compound & space group & case & functional & remark & result \\
\hline
amorphous Ga-Zn oxide (Ga:Zn = 1:1) & - & O vacancy (charge +1; the missing O was bonded to 1 Ga and 2 Zn; nearest metals Zn at 1.6 Å, Zn at 2.0 Å, Ga at 2.8 Å, Ga at 3.2 Å and Ga at 3.4 Å) & LAK on r²SCAN geometries & not checked against measurements; a learned potential made the glass; this form is never the stable one in HSE06 & standard deviation of the whole ESR pattern from In, Ga and H hyperfine splittings 3.2 mT; standard deviation of the whole ESR pattern from In, Ga and H hyperfine splittings (without the nucleus that adds most) 2.7 mT; participation ratio of the spin (as a share of a cell of about 160 atoms) 0.037 \\
4H-CSi & P6_3mc, No. 186 & Hf on the C site (Hf_C), 4H polytype, C(h) site, neutral, Hf relaxed off-site into an interstitial-vacancy-like configuration, defect concentration 1×10²⁰ cm⁻³ & r²SCAN + T-matrix and Boltzmann transport & this method missed its lab check & mean phonon-defect scattering rate from the mass change alone (2 THz) 3.9 ns⁻¹; mean phonon-defect scattering rate from the mass change alone (3 THz) 46 ns⁻¹; mean phonon-defect scattering rate from the mass change alone (4 THz) 630 ns⁻¹; mean phonon-defect scattering rate from the mass change alone (6 THz) 140 ns⁻¹; mean phonon-defect scattering rate from the mass change alone (8 THz) 64 ns⁻¹; mean phonon-defect scattering rate from the mass change alone (12 THz) 79 ns⁻¹ \\
gas-phase dissociative ionization e⁻ + InMe3(thf) → InMe3 + THF⁺ + 2 e⁻ & - & thf: tetrahydrofuran & r²SCAN-D4//ωB97X-D3(BJ) & not checked against measurements & thermochemical threshold energy at 0 K 9.50 eV \\
clean Co(0001) surface & - & reaction Ru(EtCp)2 → Ru(EtCp)* + EtCp* (Ru(EtCp)2 = bis(ethylcyclopentadienyl)ruthenium) at a full inhibitor layer of 3-hexyne (bound by hexyne → C6H9* + ½ H2; 3.4 per nm²), surface cell area 1.47 nm² & optB88-vdW//r²SCAN+rVV10 & not checked against measurements; a surface atom is drawn up, over an unknown barrier; from a constrained structure, not a true saddle & transition-state energy (relative to the separated reactants) 4.87 eV; activation barrier (from the adsorbed state) 5.77 eV; shift of the transition-state energy by the inhibitor (inhibited less uninhibited surface, each at its best site) 5.32 eV \\
clean Ru(0001) surface & - & reaction CH3O3S* → CH3O2S* + O* at a full inhibitor layer of methanesulfonic acid (bound by MeSO3H → CH3SO3* + ½ H2; 5.7 per nm²), surface cell area 1.57 nm² & rev-vdW-DF2//r²SCAN+rVV10 & r2SCAN+rVV10 missed its lab check on layers' densities and losses; the products may lie far above their lowest places & reaction energy (to the adsorbed products) 1.18 eV \\
adsorbed layer of CH3O on Si-terminated CoSi2(111) & - & supercell area of 1.12 nm² & rev-vdW-DF2 & not checked against measurements; the surface itself rearranges; the thin slab's top layer has slid & mean formation energy per adsorbate (6.3 per nm², against CH4(g), H2O(g) and H2(g)) 0.08 eV; mean formation energy per adsorbate (8.1 per nm², against CH4(g), H2O(g) and H2(g)) 0.08 eV; mean formation energy per adsorbate (9.0 per nm², against CH4(g), H2O(g) and H2(g)) 0.25 eV; mean formation energy per adsorbate (9.9 per nm², against CH4(g), H2O(g) and H2(g)) 0.36 eV \\
(10-10) 180° domain wall in wurtzite Al0.917Yb0.083N & - & zigzag inversion domain wall IDB*, one random distribution of the alloying elements, 216 sites in the model & PBEsol on r²SCAN+rVV10 geometries & not checked against measurements & wall energy 196 mJ/m²; mean barrier for the wall to move one step, held flat 480 mJ/m² \\
InCl3 on 2×1-reconstructed Si0.5Ge0.5(100) with both atoms of each dimer capped by one H & - & coverage 0.82 per nm², reacted: its In on 1 Ge, 1 of its Cl on 1 Si, inserted into a surface bond, and in the surface 1 Ge-Si bond opened & ωB97M-V//r²SCAN+rVV10 & not checked against measurements; one random arrangement of the alloy; counts from the monomer, though the vapour can be largely dimers; other products may be lower & reactive adsorption energy from the gas (negative if exothermic) -1.20 eV \\
gaseous MoF5(SH) & - & name: pentafluoro(sulfanyl)molybdenum & ωB97M-V//ωB97X-D3(BJ) & - & Mo 4d share of the extra electron's orbital in the relaxed anion 66 %; F 2p share of the extra electron's orbital in the relaxed anion 25 %; share of the extra electron's orbital in the relaxed anion that lies outside the free atoms' occupied shells 6 %; root-mean-square radius of the extra electron's orbital in the relaxed anion 1.4 Å \\
product complex (PC) for the ligand exchange SiBr4(g) + AlH(CH3)2(g) → SiHBr3(g) + Al(CH3)2Br(g) & - & spin multiplicity 1 & ωB97X-D3(BJ) & - & Si-Br distance (bond that the reaction breaks) 3.62 Å; Si-Br Mayer bond order (bond that the reaction breaks) 0.05; Al-H distance (bond that the reaction breaks) 3.39 Å; Al-H Mayer bond order (bond that the reaction breaks) 0.00; Si-H distance (bond that the reaction forms) 1.46 Å; Si-H Mayer bond order (bond that the reaction forms) 0.93 \\
free-standing (101) slab of polar orthorhombic (Pca21) ZrO2 with 8 cation layers & - & polar axis along c, under +1.5% biaxial strain, 1 OH⁻ adsorbed on the positive surface and 1 H⁺ on the negative surface per 38 Å² cell & r²SCAN+rVV10 & not checked against measurements & polar displacement in the film's middle as a share of the bulk's (along the bulk's direction) 103 %; polar displacement of the cations relative to the anions in the film's middle (in-plane magnitude) 0.186 Å; polar displacement of the cations relative to the anions in the film's middle (toward the positive face) 0.210 Å \\
calcium interstitial in hydrogenated SiCN glass, 39 at.% hydrogen & - & for q = +1, averaged over cells with only the lowest-energy site of each counted & r²SCAN & the glass is a bond-switching model; charge or spin leaves the guest in some cells & Bader charge of Ca 1.45 e; net spin moment 1 μB \\
amorphous-phase In2O3 & - & O atom (neighbours In at 2.10 Å (which has 6 O), In at 2.19 Å (6 O), In at 2.19 Å (6 O)), quenched, defect-free, sample ID 4, 1 eV broadening applied, energy calibrant: measured ZnO peak & LAK with a full core hole on r²SCAN geometries & such values missed their lab check; a learned potential made the glass & onset of the O K-edge absorption (where the cross-section reaches 0.25 Mb) 531.07 eV; centroid of the O K-edge absorption (over 528 to 548 eV) 538.33 eV; peak energy of the O K-edge absorption (1st of 5 peaks) 532.9 eV; peak energy of the O K-edge absorption (2nd of 5 peaks) 535.1 eV; peak energy of the O K-edge absorption (3rd of 5 peaks) 538.8 eV; peak energy of the O K-edge absorption (4th of 5 peaks) 543.9 eV \\
H-covered GaN(0001) with a 2×2 N-adatom reconstruction & - & reaction B(C2H5)3(g) + H* → B(C2H5)2* + C2H6(g) (exchange with a surface group; the molecule's C atom bonds to the surface group's H atom, and the rest of the molecule stays on the surface) at a surface N adatom, 1.05 nm² supercell & ωB97M-V//r²SCAN+rVV10 & not checked against measurements; a higher saddle may lie on the way & activation barrier (from an intermediate) 1.86 eV; transition-state energy (relative to the separated reactants) -0.81 eV; reverse barrier (from an intermediate) 1.93 eV \\
AlH2* + CoCl2* -> AlH2Cl* + CoCl* on Al/Co-terminated CoAl (110) & - & - & rev-vdW-DF2 & the saddle is only one stage's, and another may be higher; DFT didn't follow the whole path & Co-Cl distance in the transition state (breaking bond) 2.63 Å; Al-Cl distance in the transition state (forming bond) 2.35 Å; magnitude of the transition state's imaginary frequency (rigid slab) 26 cm-1; net Bader charge on the adsorbate in the transition state -0.62 e; zero-point correction to the forward barrier -0.02 eV \\
bare TiN(100) & - & reaction Mo(C6H6)2 → C12H11Mo* + H* (by C-H scission, on the surface's metal atoms) at a full inhibitor layer of bis(dimethylamino)dimethylsilane (bound by SiMe2(NMe2)2 → SiC4H12N* + C2H6N*; 1.1 per nm²), 1.78 nm² cell, gas at 10 Pa & transition-state theory on r²SCAN+rVV10 & not checked against measurements; a structure isn't fully relaxed; from a constrained structure, not a true saddle; with estimated vibrations & log10 of the reaction probability per collision (250 °C) -15.4 \\
interstitial F in amorphous In-Zn oxide (In:Zn = 1:1) & - & mean over sites, Fermi level at the conduction band minimum, against ½F2 & HSE06 & a learned potential made the glass; not checked against measurements & formation energy (charge -1) -2.79 eV \\
a-In-Zn-O (cation ratio In:Zn = 1:3) & - & O atom (bonded to 3 In and 1 Zn at 2.15 to 2.17 Å), pristine structure from quench run 4 & LAK on r²SCAN geometries & such values missed their lab check; a learned potential made the glass & quadrupole coupling C_Q of ¹⁷O 1.71 MHz \\
elementary step OC(O)CC(O)CF2O* + * → OC(O)CC(O)CFO* + F* on Cu(111) & - & - & optB88-vdW//rev-vdW-DF2 & the same calculation in rev-vdW-DF2 missed its lab check & activation barrier from the adsorbed reactant 0.09 eV \\
rhombohedral Pb2ZrTiO6 (lead zirconium titanium oxide) & R3m, No. 160 & Sb on the Pb site (Sb_Pb), substitutional 3a site bonded to 9 O, mean bond length at the site 2.77 Å, atoms exchanged with the pure elemental phases & rev-vdW-DF2 with HSE06 band edges & not checked against measurements & formation energy with Fermi level in mid gap 0.37 eV; most stable charge with Fermi level in mid gap 1 e \\
the reaction Al(N(CH3)2)I* → AlI* + N(CH3)2* on Al/Sc-terminated Al3Sc(111) & - & - & rev-vdW-DF2 & - & Al-N distance in the transition state (breaking bond) 3.20 Å; magnitude of the transition state's imaginary frequency (rigid slab) 22 cm-1; net Bader charge on the adsorbate in the transition state -0.69 e; zero-point correction to the forward barrier -0.05 eV \\
second transition state in the aqueous cleavage of the Sb-O bond of Sb(OH)2-OSb(OH)2 (a cluster model of the native oxide of a III-V compound of Sb) by HF & - & 3 further explicit waters, etchant at 1 mol/L, associative path; at this point: 2 H transfers & ωB97M-V/SMD//B3LYP-D4 & - & Sb-O Wiberg bond order (bond to the leaving group) 0.49; intrinsic atomic orbital charge on the central Sb 1.61 e; intrinsic atomic orbital charge on the leaving O -0.99 e \\
gas-phase dissociative electron attachment e⁻ + SiF2(NHMe) → SiF(NHMe) + F⁻ & - & - & ωB97M-V//ωB97X-D3(BJ) & not checked against measurements & thermochemical threshold energy at 0 K 0.98 eV \\
HfO2(-111) (monoclinic, fluorinated, F coverage 18.3 nm⁻²) & - & surface Hf atom (bonded to 4 O and 4 F; 2.4 Å below the adsorbate-free surface's top heavy atom) beside reacted AlMe3 (split into CH3Al (on F) and C2H6 (with no bond to the surface)), coverage 0.76 × 10¹⁴ cm⁻² & r²SCAN on r²SCAN+rVV10 geometries & the surface is metastable, as it has a lower form; other products may be lower; less sure, as electrons probably drifted into a level that the hole pulls down & Bader charge of Hf (with the core hole, counting its charge) 2.22 e \\